[r2SCAN] amorphous InGaZnO4, O atom (neighbours Ga at 1.89 Å (which has 4 O), Zn at 1.93 Å (4 O), In at 2.02 Å (4 O); 3.0 Å from the defect) at an O vacancy holding one H (charge 0; as H on metal; the missing O was bonded to 2 In, 1 Ga and 1 Zn; nearest metals In at 1.9 Å, In at 2.1 Å, Zn at 2.2 Å, Ga at 3.3 Å and Ga at 3.4 Å) (remark: a learned potential made the glass; it may ionize in a larger cell; this form is never the stable one in HSE06): integrated s spin density within the atom's PAW sphere = 0.004 electrons, on-site p spin magnetisation within the PAW radius = 0.053 electrons